{"compound": "amorphous hydrogenated silicon with 10 at.% hydrogen content (simulated as H₁₂Si₁₀₈)", "system": "reaction Si-H + H2 → Si-H + H2 of one molecule with one Si-H bond, at one 1.49 Å bond picked as typical, with the attacked Si bonded to 1 H and 3 Si, and the leaving H to 1 Si, at the transition state", "method": "r2SCAN+rVV10", "remark": "a learned potential made the glass; other bonds change too", "partial-Hessian imaginary frequency (remaining host atoms fixed) [cm-1]": 1573, "Si···H separation of the attacked centre and the leaving atom [Å]": 1.72, "distance of the molecule's attacking hydrogen atom from the attacked silicon atom [Å]": 1.79, "distance between the molecule's attacking and transferred hydrogen atoms [Å]": 1.12, "H···H separation (leaving atom to transferred atom) [Å]": 1.01}
{"compound": "porous organosilicate glass (SiCOH) with two methyl groups to three Si (modelled as Si27C18O45H54)", "system": "reaction Si-O + HF → Si-F + H-O of one molecule with one Si-O bond, at one 1.63 Å bond picked as typical, with the attacked Si bonded to 3 O and 1 C, and the leaving O to 2 Si at an angle of 133° to the bond, at the transition state", "method": "r2SCAN+rVV10", "remark": "the glass is a bond-switching model", "partial-Hessian imaginary frequency (remaining host atoms fixed) [cm-1]": 320, "Si···O separation of the attacked centre and the leaving atom [Å]": 1.78, "d(Si–F) between the attacked atom and the F from the molecule [Å]": 1.98, "distance of the transferred hydrogen atom from the molecule's fluorine atom [Å]": 1.32, "O(leaving)–H(transferred) distance [Å]": 1.08}
{"compound": "amorphous Ta2O5", "system": "reaction Ta-O + HF → Ta-F + H-O of one molecule with one Ta-O bond, at one 1.84 Å bond picked as typical, with the attacked Ta bonded to 6 O, and the leaving O to 2 Ta at an angle of 145° to the bond, at the transition state", "method": "r2SCAN+rVV10", "remark": "a learned potential made the glass; other bonds change too; the attacked bond doesn't fully break; a higher saddle may lie on the way", "partial-Hessian imaginary frequency (remaining host atoms fixed) [cm-1]": 242, "Ta···O separation of the attacked centre and the leaving atom [Å]": 1.99, "d(Ta–F) between the attacked atom and the F from the molecule [Å]": 2.22, "distance of the transferred hydrogen atom from the molecule's fluorine atom [Å]": 1.24, "O(leaving)–H(transferred) distance [Å]": 1.11}
{"compound": "SiO₂ in the amorphous state", "system": "reaction Si-O + H2 → Si-H + H-O of one molecule with one Si-O bond, single site picked for low TS energy, d(Si–O) = 1.62 Å, attacked Si coordination 4 O, leaving O coordination 2 Si, ∠Si–O–Si = 132°, results at the TS", "method": "r2SCAN+rVV10", "remark": "a learned potential made the glass", "partial-Hessian imaginary frequency (remaining host atoms fixed) [cm-1]": 1085, "Si···O separation of the attacked centre and the leaving atom [Å]": 1.88, "distance of the molecule's attacking hydrogen atom from the attacked silicon atom [Å]": 1.67, "distance between the molecule's attacking and transferred hydrogen atoms [Å]": 0.98, "O(leaving)–H(transferred) distance [Å]": 1.27}
{"compound": "a-SiC:H with 42 at.% H (modeled as Si₄₀C₄₄H₆₀)", "system": "reaction Si-H + H2 → Si-H + H2 of one molecule with one Si-H bond, at one 1.5 Å bond picked for a low product, with the attacked Si bonded to 1 H and 3 C, and the leaving H to 1 Si, at the transition state", "method": "r2SCAN+rVV10", "remark": "the glass is a bond-switching model; other bonds change too", "partial-Hessian imaginary frequency (remaining host atoms fixed) [cm-1]": 1325, "Si···H separation of the attacked centre and the leaving atom [Å]": 1.74, "distance of the molecule's attacking hydrogen atom from the attacked silicon atom [Å]": 1.78, "distance between the molecule's attacking and transferred hydrogen atoms [Å]": 0.98, "H···H separation (leaving atom to transferred atom) [Å]": 1.14}
{"compound": "amorphous SiBCN with 8 at.% H (Si₂₈B₂₄N₅₄C₈H₁₀ model)", "system": "reaction B-C + H2O → B-OH + H-C of one molecule with one B-C bond, at one 1.59 Å bond picked for a low transition state, with the attacked B bonded to 2 N and 1 C, and the leaving C to 3 B and 1 Si at angles of 99°, 116° and 126° to the bond, at the transition state", "method": "r2SCAN+rVV10", "remark": "the glass is a bond-switching model", "partial-Hessian imaginary frequency (remaining host atoms fixed) [cm-1]": 1312, "B···C separation of the attacked centre and the leaving atom [Å]": 1.86, "d(B–O) between the attacked atom and the O from the molecule [Å]": 1.56, "distance of the transferred hydrogen atom from the molecule's oxygen atom [Å]": 1.19, "C(leaving)–H(transferred) distance [Å]": 1.43}
{"compound": "ZrO₂ in the amorphous state", "system": "reaction Zr-O + H2 → Zr-H + H-O of one molecule with one Zr-O bond, transition state at one 2.07 Å bond chosen for its low TS energy, attacked Zr coordinated by 6 O, leaving O by 3 Zr at 126° and 129° to that bond", "method": "r2SCAN+rVV10", "remark": "a learned potential made the glass; other bonds change too; the attacked bond doesn't fully break; a higher saddle may lie on the way", "partial-Hessian imaginary frequency (remaining host atoms fixed) [cm-1]": 337, "Zr···O separation of the attacked centre and the leaving atom [Å]": 2.23, "distance of the molecule's attacking hydrogen atom from the attacked zirconium atom [Å]": 2.24, "distance between the molecule's attacking and transferred hydrogen atoms [Å]": 1.00, "O(leaving)–H(transferred) distance [Å]": 1.21}
{"compound": "organosilicate glass (SiCOH) with CH3/Si = 1/3 (Si₃₀C₁₀O₅₅H₃₀ model)", "system": "reaction Si-CH3 + HCl → Si-Cl + CH4 of one molecule with one Si-CH3 bond, TS at a single typical site (before reaction: bond length 1.83 Å, Si under attack with 3 O and 1 C neighbors, departing C with 3 H and 1 Si at 110°, 110° and 112° to the bond)", "method": "r2SCAN+rVV10", "remark": "the glass is a bond-switching model", "partial-Hessian imaginary frequency (remaining host atoms fixed) [cm-1]": 373, "Si···C separation of the attacked centre and the leaving atom [Å]": 2.16, "d(Si–Cl) between the attacked atom and the Cl from the molecule [Å]": 2.70, "distance of the transferred hydrogen atom from the molecule's chlorine atom [Å]": 1.77, "C(leaving)–H(transferred) distance [Å]": 1.24}
{"compound": "fluorine-doped silicate glass (SiOF) with 7 at% F (Si₃₆F₈O₆₈ supercell)", "system": "reaction Si-O + HCl → Si-Cl + H-O of one molecule with one Si-O bond, at one typical 1.62 Å bond of the attacked SiO4 unit, leaving O shared by 2 Si with a bond angle of 142°, transition-state values", "method": "r2SCAN+rVV10", "remark": "the glass is a bond-switching model; the highest of 2 saddles", "partial-Hessian imaginary frequency (remaining host atoms fixed) [cm-1]": 219, "Si···O separation of the attacked centre and the leaving atom [Å]": 1.77, "d(Si–Cl) between the attacked atom and the Cl from the molecule [Å]": 2.52, "distance of the transferred hydrogen atom from the molecule's chlorine atom [Å]": 1.67, "O(leaving)–H(transferred) distance [Å]": 1.12}
{"compound": "hydrogenated amorphous silicon carbonitride (SiCN:H) with 39% H (modelled as Si36N22C28H54)", "system": "reaction Si-CH3 + CH3OH → Si-OCH3 + CH4 of one molecule with one Si-CH3 bond, at one 1.86 Å bond picked for a low product, with the attacked Si bonded to 1 H, 2 N and 1 C, and the leaving C to 3 H and 1 Si at angles of 105°, 107° and 120° to the bond, at the transition state", "method": "r2SCAN+rVV10", "remark": "the glass is a bond-switching model", "partial-Hessian imaginary frequency (remaining host atoms fixed) [cm-1]": 884, "Si···C separation of the attacked centre and the leaving atom [Å]": 2.16, "d(Si–O) between the attacked atom and the O from the molecule [Å]": 1.87, "distance of the transferred hydrogen atom from the molecule's oxygen atom [Å]": 1.34, "C(leaving)–H(transferred) distance [Å]": 1.26}
{"compound": "amorphous SiOCN with 11 at.% H (Si₄₀O₄₀N₁₈C₁₀H₁₄ model)", "system": "reaction Si-O + H2 → Si-H + H-O of one molecule with one Si-O bond, at one 1.63 Å bond picked as typical, with the attacked Si bonded to 2 O, 1 N and 1 C, and the leaving O to 2 Si at an angle of 126° to the bond, at the transition state", "method": "r2SCAN+rVV10", "remark": "the glass is a bond-switching model; the attacked bond doesn't fully break", "partial-Hessian imaginary frequency (remaining host atoms fixed) [cm-1]": 1123, "Si···O separation of the attacked centre and the leaving atom [Å]": 1.83, "distance of the molecule's attacking hydrogen atom from the attacked silicon atom [Å]": 1.67, "distance between the molecule's attacking and transferred hydrogen atoms [Å]": 1.12, "O(leaving)–H(transferred) distance [Å]": 1.15}
{"compound": "Hf₂Si₂O₅N₂ in the amorphous state", "system": "reaction Hf-O + H2O → Hf-OH + H-O of one molecule with one Hf-O bond, at one 1.89 Å bond picked as typical, with the attacked Hf bonded to 3 O and 2 N, and the leaving O to 1 Si and 1 Hf at an angle of 157° to the bond, at the transition state", "method": "r2SCAN+rVV10", "remark": "a learned potential made the glass; the attacked bond doesn't fully break", "partial-Hessian imaginary frequency (remaining host atoms fixed) [cm-1]": 199, "Hf···O separation of the attacked centre and the leaving atom [Å]": 2.11, "d(Hf–O) between the attacked atom and the O from the molecule [Å]": 2.06, "distance of the transferred hydrogen atom from the molecule's oxygen atom [Å]": 1.85, "O(leaving)–H(transferred) distance [Å]": 0.99}
{"compound": "amorphous SiO2 with one OH group to six Si (modelled as Si36O75H6)", "system": "reaction Si-OH + NH3 → Si-NH2 + H2O of one molecule with one Si-OH bond, at one 1.61 Å bond picked for a low transition state, with the attacked Si bonded to 4 O, and the leaving O to 1 H and 1 Si at an angle of 131° to the bond, at the transition state", "method": "r2SCAN+rVV10", "remark": "the glass is a bond-switching model; other bonds change too; the highest of 2 saddles", "partial-Hessian imaginary frequency (remaining host atoms fixed) [cm-1]": 97, "Si···O separation of the attacked centre and the leaving atom [Å]": 2.86, "d(Si–N) between the attacked atom and the N from the molecule [Å]": 1.78, "distance of the transferred hydrogen atom from the molecule's nitrogen atom [Å]": 1.26, "O(leaving)–H(transferred) distance [Å]": 1.21}
{"compound": "amorphous SiOₓ with x = 1.5 (modelled as Si44O66)", "system": "reaction Si-Si + NH3 → Si-NH2 + H-Si of one molecule with one Si-Si bond, at one 2.42 Å bond picked for a low transition state, with the attacked Si bonded to 2 O and 2 Si, and the leaving Si to 2 O and 2 Si at angles of 101°, 105° and 125° to the bond, at the transition state", "method": "r2SCAN+rVV10", "remark": "the glass is a bond-switching model; the search may have missed a lower form", "partial-Hessian imaginary frequency (remaining host atoms fixed) [cm-1]": 203, "separation between the attacked Si and the departing Si [Å]": 3.35, "d(Si–N) between the attacked atom and the N from the molecule [Å]": 1.89, "distance of the transferred hydrogen atom from the molecule's nitrogen atom [Å]": 1.08, "Si(leaving)–H(transferred) distance [Å]": 2.10}
{"compound": "Si₂N₂O in the amorphous state", "system": "reaction Si-O + H2 → Si-H + H-O of one molecule with one Si-O bond, in the transition state, for a 1.65 Å bond chosen as representative, where the Si under attack is bound to 1 O and 3 N and the departing O to 2 Si at 115° to the bond", "method": "r2SCAN+rVV10", "remark": "a learned potential made the glass", "partial-Hessian imaginary frequency (remaining host atoms fixed) [cm-1]": 733, "Si···O separation of the attacked centre and the leaving atom [Å]": 1.93, "distance of the molecule's attacking hydrogen atom from the attacked silicon atom [Å]": 1.57, "distance between the molecule's attacking and transferred hydrogen atoms [Å]": 1.19, "O(leaving)–H(transferred) distance [Å]": 1.07}
{"compound": "GeS₂ in the amorphous state", "system": "reaction Ge-S + H2O → Ge-OH + H-S of one molecule with one Ge-S bond, single site picked for low TS energy, d(Ge–S) = 2.15 Å, attacked Ge coordination 3 S, leaving S coordination 2 Ge, ∠Ge–S–Ge = 105°, results at the TS", "method": "r2SCAN+rVV10", "remark": "a learned potential made the glass; the attacked bond doesn't fully break", "partial-Hessian imaginary frequency (remaining host atoms fixed) [cm-1]": 1091, "Ge···S separation of the attacked centre and the leaving atom [Å]": 2.31, "d(Ge–O) between the attacked atom and the O from the molecule [Å]": 1.84, "distance of the transferred hydrogen atom from the molecule's oxygen atom [Å]": 1.40, "S(leaving)–H(transferred) distance [Å]": 1.55}